Computed values

At the r2SCAN+rVV10 level, Ag3RuBr7 (Cm) shows a mean Bader charge (Ag) of 0.53 e, a mean Bader charge (Ru) of 1.04 e and a mean Bader charge (Br) of -0.38 e.
At the DFT (r2SCAN) level, Co3PdPt12 (P4/mmm) shows a mean Bader charge (Co) of 0.79 e, a mean Bader charge (Pd) of 0.16 e and a mean Bader charge (Pt) of -0.21 e.
According to r2SCAN+rVV10, C4S3Cl4 (P-1) has a mean Bader charge (C) of -0.08 e, a mean Bader charge (S) of 0.38 e and a mean Bader charge (Cl) of -0.20 e.
At the DFT (r2SCAN) level, CaLa2Pd3 (P4/mmm) shows a mean Bader charge (Ca) of 1.35 e, a mean Bader charge (La) of 1.39 e and a mean Bader charge (Pd) of -1.38 e.
According to r2SCAN+rVV10, Cs2NbSCl5 (I4mm) has a mean Bader charge (Cs) of 0.87 e, a mean Bader charge (Nb) of 2.29 e, a mean Bader charge (S) of -0.75 e and a mean Bader charge (Cl) of -0.66 e.
At the DFT (r2SCAN) level, Y6CO2N2 (C2/m) shows a mean Bader charge (Y) of 1.71 e, a mean Bader charge (C) of -2.37 e, a mean Bader charge (O) of -1.55 e and a mean Bader charge (N) of -2.05 e.
At the r2SCAN+rVV10 level, BaLaAgSe3 (Pnma) shows a mean Bader charge (Ag) of 0.15 e, a mean Bader charge (Ba) of 1.44 e, a mean Bader charge (La) of 1.86 e and a mean Bader charge (Se) of -1.15 e.
According to DFT (r2SCAN), Ca2Au2Sn (Immm) has a mean Bader charge (Ca) of 1.42 e, a mean Bader charge (Au) of -1.17 e and a mean Bader charge (Sn) of -0.51 e.
At the DFT (r2SCAN) level, Ir4CuAl5 (P4/mmm) shows a mean Bader charge (Ir) of -2.39 e, a mean Bader charge (Cu) of -1.27 e and a mean Bader charge (Al) of 2.17 e.
According to r2SCAN+U, TlNpNbO6 (P-31c) has a mean Bader charge (Tl) of 0.88 e, a mean Bader charge (Np) of 2.82 e, a mean Bader charge (Nb) of 2.81 e and a mean Bader charge (O) of -1.09 e.
At the DFT (r2SCAN) level, ZrMnZn11 (C2/m) shows a mean Bader charge (Zr) of 1.45 e, a mean Bader charge (Mn) of 0.28 e and a mean Bader charge (Zn) of -0.16 e.
According to DFT (r2SCAN), CaTa4N6 (Cmcm) has a mean Bader charge (Ca) of 1.50 e, a mean Bader charge (Ta) of 2.26 e and a mean Bader charge (N) of -1.76 e.
At the DFT (r2SCAN) level, Eu2Zn2As3 (C2/m) shows a mean Bader charge (Eu) of 1.37 e, a mean Bader charge (Zn) of 0.47 e and a mean Bader charge (As) of -1.22 e.
At the DFT (r2SCAN) level, Zn3MnSe4 (P-43m) shows a mean Bader charge (Zn) of 0.77 e, a mean Bader charge (Mn) of 1.01 e and a mean Bader charge (Se) of -0.83 e.
According to DFT (r2SCAN), Sc4MgCu2Au (R-3m) has a mean Bader charge (Sc) of 1.43 e, a mean Bader charge (Mg) of 1.12 e, a mean Bader charge (Cu) of -2.29 e and a mean Bader charge (Au) of -2.27 e.
According to DFT (r2SCAN), Ba2In2Si3O10S (Pca21) has a mean Bader charge (Ba) of 1.65 e, a mean Bader charge (In) of 1.91 e, a mean Bader charge (Si) of 3.31 e, a mean Bader charge (O) of -1.59 e and a mean Bader charge (S) of -1.14 e.